Simulation summary

- LiBr·H2O (space group #63), V_{H} migration, ion charge: 1, path: the easiest that leads in all three directions: r2SCAN on a learned potential's paths Em (3D) 0.96 eV
- NaSr2OsO6 (space group P21/c), (010) surface, ending in O over O: DFT-r2SCAN surface energy 0.75 J/m2